Computed values

* In(OH)2(H2O)-PH2 + Cl2 reaction in water (In–P bond oxidation, cluster model of InP), stepwise oxidative pathway, 1 M etchant, 3 added explicit waters: LC-ωPBE-D3(BJ)/SMD//B3LYP-D4 (remark: this method missed its lab check; no saddle was found, so a constrained structure stands in for it; includes the metal's uptake of water; the metal may hold too few waters) free energy of TS1 with respect to the isolated reactants, P-Cl bond formation plus Cl-Cl rupture, 25 °C -8.0 kJ mol⁻¹
* H3PO4 etching of the Sn-O bond of the Sn(OH)3-OIn(OH)2(H2O) cluster (model of an In, Ga, Zn or Sn oxide, e.g. IGZO or ITO) in water, 1 M etchant, 3 more waters treated explicitly, bond from the metal to the incoming group forms first: r2SCAN-D4/SMD//B3LYP-D4 (remark: this method missed its lab check; includes the metal's uptake of water; the metal may hold too few waters; forms with a further bridge, which can be much lower, were left out) ΔG‡(TS1) vs. separated reactants (Sn–O formation, 25 °C) -97.8 kJ mol⁻¹, Gibbs free energy of the first intermediate (bond intact, new non-water ligand on the metal) relative to the separated reactants at 25 °C -152.7 kJ mol⁻¹, second-intermediate free energy referenced to the free reactants (bond not yet broken, entering group other than water bonded to the metal, 25 °C) -118.8 kJ mol⁻¹, Gibbs free energy change from the isolated reactants to transition state 3 (tin–oxygen bond scission) at 25 °C -102.8 kJ mol⁻¹
* HF2⁻-induced Si–Si bond breaking in SiH(OSiH3)(SiH3)–SiH3 in water (cluster model for native silicon oxide), associative pathway, 3 additional explicit waters, etchant concentration 1 mol/L: PBE0-D3(BJ)/SMD//B3LYP-D4 (remark: this method missed its lab check; no saddle was found, so a constrained structure stands in for it; in ωB97M-V/SMD it lies below a neighboring minimum, so is no barrier from that side) ΔG‡(TS1) vs. separated reactants (Si–F formation, 25 °C) 40.2 kJ mol⁻¹
* H3PO4-facilitated splitting of the Si–N linkage of SiF3-NHSiF3 (a molecular model of silicon nitride) by water in aqueous media, associative pathway, 3 additional explicit waters, etchant concentration 1 mol/L: LC-ωPBE-D3(BJ)/SMD//B3LYP-D4 (remark: this method missed its lab check; no saddle was found, so a constrained structure stands in for it) ΔG‡(TS1) vs. separated reactants (Si–O formation, 25 °C) 25.8 kJ mol⁻¹